Relaxed structures from a DFT study of these cases:
- O on N's site with added H near the interface of Al2O3 on Al0.25Ga0.75N(0001)
- O on N's site near the interface of Al2O3 on Al0.25Ga0.75N(0001)

They can include metastable forms and reference structures, such as a clean host or a free molecule. Learned potentials proposed many of the starting structures, and made any amorphous part.

A periodic cell (Al71Ga56H4N74O80, net moment 1 μB), relaxed in r2SCAN:
285
Lattice="11.4785 0 0 -0.4415 11.47 0 -0.3357 -0.4538 23.5157" pbc="T T T"
N 3.491 0.886 0.011
N 5.576 3.178 0.029
N 8.719 2.398 0.143
N 2.527 4 0.119
N 10.945 4.797 0.105
N 7.841 5.496 0.06
N 0.798 10.09 0.054
N 0.354 1.683 0.192
N 4.709 6.291 0.196
N 6.918 8.594 0.18
N 3.947 9.328 0.25
N 6.534 0.164 0.309
N 1.734 7.083 0.27
N 10.037 7.845 0.323
N 9.111 10.922 0.325
Al 5.175 1.459 0.716
Ga 2.18 2.178 0.715
Ga 10.47 3.009 0.738
Ga 7.347 3.721 0.68
Ga 4.322 4.465 0.757
Ga 1.214 5.257 0.794
Ga 9.567 6.001 0.804
Ga 6.537 6.764 0.775
Al 3.484 7.573 0.839
Ga 0.352 8.352 0.846
Ga 2.562 10.621 0.75
Ga 10.954 11.338 0.798
Al 8.281 0.721 0.874
Ga 8.663 9.092 0.896
Al 5.664 9.836 0.855
N 5.17 1.393 2.664
N 2.15 2.168 2.702
N 10.509 2.972 2.695
N 7.394 3.727 2.681
N 4.314 4.491 2.719
N 6.518 6.799 2.732
N 3.393 7.559 2.727
N 5.657 9.892 2.742
N 2.547 10.665 2.714
N 10.944 11.37 2.744
N 8.235 0.684 2.754
N 1.233 5.307 2.75
N 9.606 6.014 2.759
N 0.389 8.306 2.788
N 8.72 9.092 2.813
Al 6.5 0.182 3.334
Al 3.447 0.924 3.312
Ga 0.352 1.697 3.332
Ga 8.729 2.476 3.347
Ga 5.637 3.194 3.311
Ga 2.546 3.986 3.32
Ga 4.749 6.285 3.346
Ga 3.867 9.362 3.341
Ga 10.943 4.748 3.372
Ga 7.827 5.503 3.353
Al 1.678 7.046 3.368
Ga 10.064 7.807 3.377
Ga 6.948 8.579 3.401
Ga 0.804 10.113 3.389
Ga 9.158 10.891 3.387
N 6.52 0.177 5.238
N 3.41 0.888 5.248
N 0.308 1.721 5.315
N 8.784 2.476 5.311
N 5.645 3.213 5.274
N 2.544 3.982 5.295
N 10.923 4.705 5.336
N 7.807 5.544 5.31
N 4.794 6.313 5.308
N 1.662 7.034 5.269
N 10.032 7.838 5.331
N 3.838 9.385 5.297
N 0.824 10.126 5.34
N 9.172 10.838 5.344
N 6.987 8.561 5.355
Ga 2.101 2.191 5.813
Ga 8.285 0.681 5.922
Ga 5.184 1.431 5.894
Al 10.499 2.963 5.944
Ga 7.416 3.734 5.913
Ga 4.327 4.507 5.884
Ga 1.212 5.259 5.944
Ga 9.601 6.027 5.917
Al 6.529 6.806 5.907
Ga 3.426 7.578 5.911
Ga 0.343 8.324 5.933
Al 8.732 9.085 5.928
Ga 5.632 9.866 5.912
Al 2.548 10.622 5.916
Ga 11.387 -0.09 5.958
N 4.26 4.481 7.83
N 6.531 6.806 7.797
N 8.755 9.101 7.826
N 2.563 10.609 7.823
N -0.042 -0.037 7.921
N 8.287 0.708 7.885
N 5.151 1.452 7.85
N 10.504 2.904 7.86
N 7.438 3.699 7.871
N 1.248 5.215 7.924
N 9.617 6.012 7.863
N 3.429 7.62 7.867
N 0.346 8.316 7.886
N 5.582 9.877 7.863
O 2.021 2.261 7.97
Ga 5.633 3.239 8.448
Ga 4.758 6.3 8.415
Ga 6.964 8.618 8.442
Ga 6.511 0.188 8.506
Ga 3.457 0.86 8.549
Al 8.745 2.449 8.467
Al 2.574 4.006 8.495
Ga 10.901 4.725 8.515
Ga 7.84 5.525 8.471
Ga 1.676 7.054 8.511
Ga 10.056 7.793 8.511
Al 3.861 9.366 8.473
Ga 0.804 10.089 8.548
Ga 9.195 10.884 8.503
Al 0.288 1.687 8.57
N 4.767 6.277 10.335
N 8.78 2.466 10.351
N 5.606 3.27 10.383
N 2.654 3.972 10.387
N 7.813 5.536 10.422
N 6.938 8.698 10.377
N 3.855 9.416 10.37
N 6.46 0.205 10.468
N 3.365 0.891 10.489
N 0.306 1.688 10.495
N 10.874 4.696 10.486
N 1.693 7.028 10.485
N 10.061 7.759 10.459
N 0.852 10.044 10.511
N 9.217 10.883 10.45
Ga 7.409 3.717 10.925
Ga 1.231 5.202 10.897
Ga 5.132 1.517 11.05
Al 4.388 4.563 10.993
Ga 6.504 6.864 10.962
Ga 3.494 7.595 10.981
Ga 8.747 9.105 11.007
Al 5.597 9.906 10.995
Ga 8.283 0.683 11.07
Ga 2.081 2.232 11.086
Al 10.455 2.935 11.057
Al 2.551 10.59 11.128
Ga -0.061 -0.19 11.199
Ga 9.539 6.011 11.185
Ga 0.338 8.253 11.155
H 8.308 0.688 12.603
O 1.176 4.991 12.726
O 6.601 7.339 12.729
O 5.342 9.901 12.735
O 7.337 3.362 12.758
O 4.746 4.766 12.75
O 3.876 7.476 12.783
O 9.069 8.958 12.83
O 4.729 2.031 12.86
O 10.407 2.974 12.88
O 2.596 10.787 12.919
O 1.868 2.428 12.996
O 9.001 6.102 13.018
O -0.242 10.723 13
O 0.235 7.874 13.059
Al 5.692 3.393 13.635
Al 8.159 7.642 13.563
Al 0.509 3.575 13.682
Al 5.326 8.284 13.702
Al 8.761 2.847 13.757
Al 3.989 6.028 13.809
Al 0.841 6.374 13.791
Al 4.176 10.728 13.837
Al 3.314 2.178 14.001
Al 10.575 9.186 13.959
Al 1.142 11.16 14.198
O 8.687 1.276 14.628
O -0.359 5.337 14.595
O 2.408 6.172 14.661
O 5.543 0.401 14.821
O 4.143 3.556 14.846
Al 9.337 5.698 14.804
O 6.969 8.556 14.761
O 5.106 6.767 14.922
O 4.248 9.3 14.871
O 3.091 0.702 15.009
O 9.611 7.596 14.992
O 0.436 0.805 15.062
O 6.684 2.913 15.093
O 9.029 3.946 15.063
O 0.755 9.653 15.129
O 9.476 10.19 15.127
Al 10.166 0.444 15.265
Al 7.043 1.086 15.443
O 0.874 3.354 15.41
O 7.527 5.847 15.529
Al 8.002 9.543 15.853
Al 6.513 7.229 16.017
Al 7.498 4.136 16.189
Al -0.11 4.741 16.337
Al 4.508 0.759 16.361
Al 2.357 6.357 16.429
O 7.264 11.01 16.417
Al 0.556 1.928 16.558
Al 4.35 3.873 16.591
Al 4.033 9.032 16.562
O 2.517 8.105 16.741
O 10.309 1.281 16.787
O 9.751 5.69 16.818
Al 0.994 9.119 16.78
O 0.737 6.15 16.875
Al 9.655 7.473 16.91
O 6.147 1.343 17.044
O 7.991 8.165 16.985
O 3.814 2.276 17.132
O 5.93 4.428 17.234
O 5.313 7.947 17.225
O 3.267 5.122 17.297
O 10.81 8.782 17.303
O 3.951 10.664 17.299
O -0.207 3.411 17.553
O 8.487 3.704 17.673
Al 7.158 0.294 17.941
O 1.511 1.325 17.995
Al 9.609 2.387 17.956
O 1.571 9.812 18.366
Al 9.077 5.25 18.56
O 8.483 1.113 18.657
Al 3.268 2.238 18.814
O 9.726 7.119 18.864
Al 5.066 7.582 18.946
Al 10.273 9.209 18.977
Al 1.519 -0.081 19.103
Al 5.888 4.548 19.058
O 5.897 10.707 19.092
O 2.102 3.594 19.209
Al 2.922 5.223 19.244
O 8.676 10.022 19.2
Al 4.082 10.572 19.217
O -0.635 10.923 19.183
Al 0.277 3.362 19.337
O 4.645 5.92 19.309
O 3.743 8.732 19.262
O 1.684 6.564 19.356
O 3.399 0.53 19.471
O 10.556 2.062 19.484
O 4.785 3.191 19.527
O 10.641 4.843 19.499
Al 1.945 8.368 19.524
Al 9.844 0.391 19.563
O 7.526 5.13 19.573
Al -0.182 6.576 19.693
Al 7.105 9.602 19.719
O 6.498 8.008 19.802
O 0.119 8.431 19.951
O 1.579 -0.343 21.018
O 6.705 1.986 21.21
O 0.541 3.523 21.217
O 3.035 5.039 21.173
O 3.981 10.53 21.19
O 9.287 0.524 21.288
O 2.046 8.588 21.343
O 3.396 2.204 21.425
Al 5.22 2.848 21.413
O 5.788 4.675 21.413
Al 3.179 0.377 21.546
O 8.925 3.764 21.464
Al 7.584 5.046 21.51
O 10.816 6.29 21.456
O 7.227 9.676 21.491
O 8.015 6.842 21.601
O 4.818 7.557 21.59
O 10.012 9.196 21.612
Al 0.468 9.516 21.622
Al 10.584 4.465 21.702
Al 8.324 2.034 21.761
Al 2.231 3.555 21.752
Al 4.463 5.811 21.843
Al 6.62 7.99 21.751
Al 3.668 8.921 21.901
Al 9.624 7.459 22.012
Al 8.739 10.393 22.023
H 0.015 1.206 22.685
H 6.228 -0.31 22.799
H 1.363 6.652 22.764

A periodic cell (Al71Ga56H4N74O80, charge +1), relaxed in r2SCAN:
285
Lattice="11.4785 0 0 -0.4415 11.47 0 -0.3357 -0.4538 23.5157" pbc="T T T"
N 3.488 0.888 0.021
N 5.575 3.179 0.046
N 2.526 4.001 0.126
N 10.944 4.797 0.112
N 7.839 5.497 0.069
N 0.798 10.092 0.064
N 0.353 1.684 0.202
N 8.719 2.4 0.151
N 4.708 6.291 0.205
N 6.917 8.594 0.187
N 6.532 0.165 0.318
N 1.731 7.082 0.278
N 10.036 7.845 0.329
N 3.944 9.329 0.255
N 9.11 10.923 0.331
Al 5.173 1.46 0.721
Ga 2.18 2.18 0.717
Ga 10.469 3.01 0.741
Ga 7.345 3.722 0.681
Ga 4.321 4.466 0.761
Ga 1.213 5.256 0.796
Ga 9.565 6.001 0.804
Ga 6.536 6.765 0.776
Al 3.482 7.574 0.841
Ga 0.349 8.353 0.846
Ga 2.561 10.622 0.753
Ga 10.952 11.338 0.799
Al 8.28 0.721 0.877
Ga 8.662 9.093 0.896
Al 5.661 9.837 0.856
N 5.168 1.393 2.675
N 2.147 2.17 2.712
N 10.508 2.971 2.704
N 7.393 3.728 2.689
N 4.311 4.492 2.73
N 6.517 6.8 2.736
N 3.391 7.56 2.733
N 5.655 9.893 2.747
N 2.546 10.667 2.723
N 8.235 0.684 2.76
N 1.232 5.306 2.758
N 9.606 6.014 2.763
N 0.388 8.307 2.793
N 8.719 9.092 2.817
N 10.942 11.371 2.751
Al 6.499 0.183 3.334
Al 3.444 0.926 3.315
Ga 0.349 1.697 3.33
Ga 8.727 2.477 3.347
Ga 5.636 3.195 3.31
Ga 2.544 3.987 3.321
Ga 4.749 6.287 3.344
Ga 3.866 9.362 3.34
Ga 10.941 4.749 3.372
Ga 7.826 5.504 3.351
Al 1.676 7.047 3.368
Ga 10.062 7.807 3.374
Ga 6.947 8.58 3.399
Ga 0.802 10.113 3.388
Ga 9.156 10.891 3.385
N 6.517 0.179 5.241
N 3.404 0.895 5.26
N 0.309 1.721 5.322
N 8.783 2.476 5.314
N 5.643 3.214 5.277
N 2.541 3.981 5.306
N 10.923 4.706 5.339
N 7.807 5.545 5.31
N 4.791 6.314 5.309
N 1.661 7.034 5.272
N 10.03 7.839 5.331
N 3.835 9.388 5.299
N 0.822 10.126 5.342
N 9.17 10.841 5.345
N 6.985 8.563 5.356
Ga 2.096 2.192 5.796
Ga 8.283 0.681 5.919
Ga 5.185 1.434 5.891
Al 10.497 2.965 5.944
Ga 7.416 3.736 5.91
Ga 4.329 4.511 5.881
Ga 1.208 5.263 5.943
Ga 9.599 6.029 5.914
Al 6.528 6.808 5.904
Ga 3.425 7.579 5.908
Ga 0.34 8.324 5.93
Al 8.731 9.086 5.925
Ga 5.631 9.866 5.909
Al 2.545 10.622 5.915
Ga 11.384 -0.093 5.955
N 5.147 1.455 7.847
N 4.26 4.481 7.825
N 6.529 6.807 7.794
N 8.755 9.102 7.823
N 2.558 10.615 7.822
N -0.042 -0.039 7.917
N 8.285 0.71 7.882
N 10.511 2.905 7.859
N 7.44 3.7 7.867
N 1.247 5.211 7.921
N 9.615 6.013 7.859
N 3.427 7.62 7.863
N 0.346 8.313 7.882
N 5.58 9.879 7.86
O 2.035 2.251 7.95
Ga 5.636 3.243 8.444
Ga 4.758 6.301 8.412
Ga 6.962 8.619 8.44
Ga 6.51 0.189 8.503
Ga 3.466 0.854 8.548
Al 8.747 2.451 8.465
Al 2.577 4.006 8.488
Ga 10.897 4.728 8.514
Ga 7.838 5.527 8.469
Ga 1.676 7.053 8.507
Ga 10.053 7.793 8.508
Al 3.859 9.367 8.47
Ga 0.8 10.085 8.545
Ga 9.192 10.884 8.501
Al 0.289 1.682 8.565
N 8.78 2.467 10.346
N 4.764 6.277 10.329
N 5.604 3.272 10.374
N 2.649 3.97 10.375
N 7.811 5.538 10.415
N 6.936 8.7 10.372
N 3.852 9.417 10.363
N 9.215 10.886 10.445
N 6.455 0.209 10.461
N 3.36 0.897 10.475
N 0.31 1.689 10.484
N 10.874 4.699 10.479
N 1.693 7.028 10.476
N 10.06 7.76 10.452
N 0.849 10.043 10.502
Ga 7.408 3.718 10.923
Ga 1.23 5.204 10.895
Ga 5.132 1.521 11.045
Al 4.386 4.563 10.989
Ga 6.502 6.866 10.962
Ga 3.494 7.597 10.977
Ga 8.745 9.107 11.007
Al 5.594 9.908 10.994
Ga 8.279 0.685 11.069
Ga 2.08 2.235 11.091
Al 10.455 2.936 11.055
Al 2.549 10.591 11.121
Ga -0.064 -0.192 11.196
Ga 9.536 6.013 11.181
Ga 0.336 8.252 11.152
H 8.306 0.682 12.602
O 7.335 3.359 12.749
O 4.742 4.765 12.744
O 1.181 4.995 12.717
O 6.603 7.345 12.724
O 5.336 9.91 12.73
O 4.725 2.028 12.847
O 3.877 7.48 12.775
O 9.072 8.956 12.823
O 10.407 2.976 12.871
O 2.593 10.789 12.905
O 1.867 2.43 12.989
O 9.006 6.102 13.007
O 0.24 7.871 13.045
O -0.242 10.726 12.989
Al 5.691 3.389 13.633
Al 8.161 7.642 13.563
Al 0.503 3.585 13.684
Al 5.328 8.293 13.702
Al 8.757 2.846 13.756
Al 3.995 6.034 13.803
Al 0.846 6.375 13.79
Al 4.169 10.738 13.84
Al 3.312 2.173 13.999
Al 10.576 9.183 13.962
Al 1.141 11.156 14.195
O 8.691 1.273 14.619
O -0.354 5.326 14.581
O 2.415 6.172 14.654
O 5.549 0.407 14.817
O 4.148 3.547 14.839
Al 9.342 5.696 14.8
O 6.972 8.561 14.755
O 5.11 6.774 14.915
O 4.247 9.306 14.868
O 3.1 0.687 14.993
O 9.619 7.595 14.981
O 0.441 0.801 15.063
O 6.694 2.912 15.083
O 9.034 3.946 15.056
O 0.75 9.644 15.118
O 9.477 10.191 15.121
Al 10.169 0.444 15.265
Al 7.05 1.085 15.443
O 0.879 3.352 15.407
O 7.531 5.85 15.515
Al 8.004 9.546 15.852
Al 6.517 7.231 16.014
Al 7.502 4.139 16.183
Al -0.105 4.742 16.335
Al 4.518 0.759 16.36
Al 2.362 6.361 16.424
O 7.269 11.014 16.419
Al 0.558 1.93 16.559
Al 4.349 3.872 16.586
Al 4.037 9.035 16.561
O 2.522 8.108 16.735
O 10.311 1.287 16.784
O 9.755 5.688 16.809
Al 0.994 9.115 16.775
O 0.737 6.164 16.852
Al 9.659 7.472 16.908
O 6.153 1.347 17.042
O 7.995 8.163 16.977
O 3.814 2.274 17.124
O 5.931 4.431 17.223
O 5.316 7.949 17.222
O 3.264 5.12 17.292
O 10.809 8.785 17.299
O 3.955 10.667 17.3
O -0.201 3.415 17.553
O 8.489 3.707 17.669
Al 7.16 0.297 17.943
O 1.518 1.327 17.996
Al 9.609 2.389 17.957
O 1.57 9.811 18.364
Al 9.078 5.251 18.558
O 8.485 1.115 18.66
Al 3.26 2.235 18.804
O 9.726 7.113 18.858
Al 5.067 7.583 18.944
Al 5.887 4.548 19.047
Al 10.276 9.216 18.972
Al 1.521 -0.081 19.103
O 5.899 10.711 19.095
O 2.104 3.594 19.214
Al 2.921 5.224 19.245
O 8.679 10.022 19.21
Al 4.083 10.574 19.22
O -0.633 10.928 19.181
Al 0.277 3.365 19.34
O 4.645 5.92 19.307
O 3.742 8.733 19.267
O 1.68 6.564 19.352
O 3.398 0.531 19.476
O 10.558 2.065 19.484
O 4.785 3.191 19.523
O 10.64 4.843 19.505
Al 1.943 8.369 19.524
Al 9.845 0.395 19.567
O 7.523 5.127 19.573
Al -0.185 6.578 19.696
Al 7.105 9.605 19.724
O 6.494 8.011 19.807
O 0.114 8.433 19.953
O 1.578 -0.343 21.023
O 6.702 1.985 21.222
O 0.54 3.523 21.224
O 3.033 5.043 21.177
O 3.98 10.532 21.197
O 9.29 0.527 21.295
O 2.042 8.585 21.347
O 3.401 2.206 21.435
Al 5.217 2.851 21.404
O 5.785 4.673 21.423
Al 3.179 0.379 21.546
O 8.923 3.765 21.471
Al 7.581 5.046 21.506
O 10.815 6.291 21.462
O 7.226 9.676 21.498
O 8.012 6.841 21.607
O 4.817 7.557 21.6
O 10.015 9.197 21.625
Al 0.467 9.517 21.624
Al 10.583 4.465 21.702
Al 8.323 2.035 21.765
Al 2.232 3.556 21.753
Al 4.462 5.811 21.848
Al 6.618 7.991 21.752
Al 3.665 8.921 21.901
Al 9.622 7.459 22.015
Al 8.739 10.394 22.025
H 0.014 1.208 22.696
H 6.226 -0.307 22.807
H 1.359 6.65 22.772

A periodic cell (Al71Ga56H4N74O80, charge +3), relaxed in r2SCAN:
285
Lattice="11.4785 0 0 -0.4415 11.47 0 -0.3357 -0.4538 23.5157" pbc="T T T"
N 3.499 0.896 0.031
N 2.538 4.001 0.133
N 10.94 4.793 0.107
N 7.839 5.498 0.107
N 0.797 10.096 0.064
N 0.362 1.685 0.208
N 8.72 2.401 0.183
N 4.707 6.291 0.224
N 6.92 8.588 0.198
N 6.536 0.153 0.342
N 1.73 7.082 0.277
N 10.034 7.848 0.329
N 3.946 9.334 0.253
N 9.111 10.926 0.339
N 5.611 3.169 0.435
Ga 2.185 2.179 0.735
Ga 7.41 3.736 0.75
Al 5.165 1.389 0.803
Ga 10.486 3.007 0.75
Ga 4.291 4.5 0.814
Ga 1.208 5.259 0.794
Ga 9.579 6.012 0.809
Ga 6.536 6.769 0.794
Al 3.477 7.586 0.846
Ga 0.349 8.356 0.845
Ga 2.558 10.619 0.754
Ga 10.954 11.338 0.806
Al 8.281 0.713 0.899
Ga 8.665 9.095 0.903
Al 5.662 9.825 0.868
N 5.166 1.371 2.737
N 2.151 2.169 2.723
N 10.513 2.97 2.714
N 3.392 7.562 2.738
N 2.546 10.666 2.726
N 8.238 0.682 2.78
N 7.405 3.732 2.758
N 4.306 4.497 2.782
N 1.231 5.304 2.757
N 9.61 6.018 2.772
N 6.518 6.801 2.758
N 0.388 8.307 2.792
N 8.722 9.091 2.825
N 5.657 9.887 2.759
N 10.945 11.372 2.757
Al 3.43 0.916 3.347
Ga 0.354 1.692 3.344
Ga 5.631 3.184 3.336
Ga 2.524 3.983 3.345
Ga 3.864 9.365 3.349
Al 6.51 0.165 3.365
Ga 8.749 2.46 3.373
Ga 10.944 4.75 3.381
Ga 7.838 5.524 3.375
Ga 4.745 6.304 3.366
Al 1.675 7.048 3.372
Ga 10.07 7.813 3.381
Ga 6.951 8.585 3.412
Ga 0.803 10.111 3.393
Ga 9.165 10.887 3.396
N 6.521 0.174 5.264
N 3.401 0.893 5.28
N 0.311 1.72 5.331
N 8.785 2.474 5.333
N 5.646 3.213 5.298
N 2.54 3.979 5.319
N 10.924 4.706 5.345
N 7.811 5.544 5.329
N 4.791 6.314 5.322
N 1.66 7.033 5.273
N 10.032 7.838 5.338
N 3.836 9.387 5.306
N 0.823 10.124 5.345
N 6.987 8.563 5.366
N 9.173 10.839 5.354
Ga 2.095 2.19 5.824
Ga 8.288 0.675 5.932
Ga 5.183 1.427 5.905
Ga 7.418 3.733 5.926
Ga 4.326 4.509 5.894
Ga 9.609 6.031 5.926
Al 6.528 6.811 5.914
Ga 3.419 7.581 5.916
Ga 0.343 8.324 5.936
Al 8.733 9.086 5.932
Ga 5.629 9.86 5.921
Al 2.543 10.618 5.928
Ga 11.388 -0.095 5.962
Al 10.504 2.966 5.956
Ga 1.209 5.266 5.954
N 4.263 4.479 7.832
N 6.531 6.803 7.801
N 8.757 9.1 7.833
N 2.559 10.61 7.829
N -0.04 -0.043 7.923
N 8.29 0.706 7.892
N 5.152 1.451 7.857
O 2.037 2.249 7.95
N 10.514 2.904 7.868
N 7.445 3.698 7.878
N 1.249 5.21 7.925
N 9.618 6.012 7.867
N 3.428 7.617 7.864
N 0.348 8.311 7.885
N 5.584 9.875 7.871
Ga 4.756 6.3 8.418
Ga 6.964 8.614 8.448
Ga 6.513 0.186 8.505
Al 8.754 2.448 8.47
Ga 5.637 3.24 8.45
Al 2.578 4.005 8.495
Ga 10.903 4.728 8.523
Ga 7.842 5.527 8.478
Ga 1.677 7.051 8.514
Ga 10.059 7.795 8.515
Al 3.858 9.363 8.476
Ga 9.199 10.882 8.503
Ga 3.468 0.848 8.555
Al 0.293 1.679 8.573
Ga 0.802 10.081 8.551
N 4.767 6.277 10.328
N 8.784 2.455 10.356
N 5.609 3.269 10.374
N 2.652 3.966 10.377
N 7.816 5.536 10.419
N 6.94 8.694 10.378
N 3.854 9.412 10.363
N 6.461 0.206 10.467
N 3.362 0.893 10.477
N 0.315 1.684 10.487
N 10.879 4.697 10.482
N 1.696 7.026 10.476
N 10.065 7.759 10.455
N 0.848 10.04 10.503
N 9.221 10.881 10.452
Ga 7.411 3.717 10.918
Ga 1.237 5.203 10.899
Ga 5.131 1.52 11.043
Al 4.39 4.562 10.987
Ga 6.501 6.856 10.968
Ga 3.495 7.596 10.983
Ga 8.746 9.1 11.014
Al 5.592 9.9 10.998
Ga 8.281 0.678 11.05
Ga 2.084 2.231 11.093
Al 10.466 2.934 11.057
Al 2.55 10.585 11.118
Ga -0.055 -0.193 11.204
Ga 9.544 6.012 11.185
Ga 0.342 8.251 11.157
H 8.323 0.615 12.602
O 7.349 3.352 12.738
O 4.766 4.773 12.732
O 1.197 4.999 12.721
O 6.6 7.348 12.723
O 5.33 9.909 12.729
O 4.733 2.027 12.838
O 3.876 7.474 12.777
O 9.072 8.952 12.826
O 10.418 2.983 12.87
O 2.584 10.776 12.896
O 1.868 2.428 12.989
O 9.015 6.109 13.003
O 0.246 7.875 13.043
O -0.248 10.728 12.996
Al 5.7 3.392 13.615
Al 8.155 7.64 13.569
Al 8.773 2.864 13.746
Al 0.515 3.591 13.682
Al 5.32 8.298 13.703
Al 4.002 6.026 13.803
Al 0.863 6.383 13.787
Al 4.156 10.74 13.833
Al 3.319 2.169 13.984
Al 10.579 9.173 13.97
Al 1.144 11.147 14.191
O 8.698 1.266 14.568
O -0.338 5.341 14.585
O 2.423 6.175 14.663
O 5.564 0.402 14.799
O 4.149 3.563 14.803
Al 9.364 5.712 14.787
O 6.97 8.57 14.753
O 5.114 6.776 14.915
O 4.237 9.31 14.865
O 3.117 0.667 14.965
O 9.64 7.606 14.98
O 0.445 0.794 15.073
O 6.712 2.916 15.064
O 9.056 3.955 15.052
O 0.749 9.64 15.123
O 9.476 10.189 15.119
Al 10.169 0.439 15.248
Al 7.057 1.092 15.424
O 0.871 3.354 15.41
O 7.558 5.876 15.472
Al 8 9.554 15.85
Al 6.521 7.236 16.005
Al 7.524 4.161 16.138
Al 4.533 0.747 16.326
Al -0.104 4.748 16.336
Al 2.36 6.367 16.428
O 7.283 11.035 16.411
Al 0.528 1.936 16.54
Al 4.344 3.883 16.541
Al 4.032 9.04 16.556
O 10.279 1.304 16.765
O 9.757 5.699 16.814
O 2.518 8.113 16.755
Al 0.992 9.126 16.784
O 0.741 6.156 16.879
Al 9.664 7.485 16.902
O 6.148 1.357 17.025
O 3.796 2.272 17.038
O 7.998 8.168 16.974
O 5.933 4.495 17.118
O 5.319 7.963 17.218
O 3.262 5.111 17.289
O 10.808 8.796 17.316
O 3.948 10.676 17.297
O -0.209 3.418 17.559
O 8.47 3.726 17.661
Al 7.155 0.307 17.929
O 1.514 1.32 17.982
Al 9.592 2.402 17.955
O 1.57 9.826 18.379
Al 9.078 5.268 18.549
Al 3.111 2.186 18.641
O 8.46 1.14 18.677
Al 5.898 4.628 18.9
O 9.721 7.114 18.871
Al 5.066 7.61 18.939
Al 10.263 9.22 18.986
Al 1.503 -0.088 19.13
O 5.889 10.735 19.096
O 2.098 3.58 19.206
Al 2.926 5.223 19.223
O 8.665 10.041 19.222
Al 4.071 10.591 19.208
O -0.646 10.937 19.21
Al 0.262 3.373 19.346
O 4.656 5.938 19.283
O 3.742 8.747 19.279
O 4.814 3.244 19.35
O 1.682 6.562 19.363
O 3.394 0.578 19.48
O 10.551 2.066 19.483
O 10.621 4.838 19.527
Al 1.943 8.37 19.528
Al 9.823 0.405 19.577
O 7.496 5.137 19.559
Al -0.185 6.583 19.703
Al 7.089 9.627 19.736
O 6.491 8.025 19.815
O 0.112 8.44 19.961
O 1.595 -0.318 21.038
Al 5.19 2.893 21.053
O 0.554 3.525 21.23
O 3.051 5.034 21.155
O 3.984 10.546 21.191
O 9.244 0.541 21.305
O 6.614 1.984 21.357
O 2.042 8.597 21.35
O 3.516 2.255 21.481
O 8.89 3.755 21.474
O 5.759 4.622 21.469
Al 7.557 5.035 21.482
O 10.807 6.29 21.468
O 7.213 9.679 21.514
Al 3.212 0.399 21.552
O 7.995 6.818 21.62
O 4.815 7.544 21.612
O 10.002 9.2 21.626
Al 0.468 9.526 21.625
Al 10.573 4.462 21.689
Al 8.291 2.036 21.799
Al 2.252 3.564 21.757
Al 6.611 7.99 21.752
Al 4.457 5.803 21.865
Al 3.668 8.928 21.893
Al 9.612 7.458 22.012
Al 8.729 10.397 22.032
H 0.028 1.211 22.701
H 6.21 -0.304 22.83
H 1.357 6.657 22.771
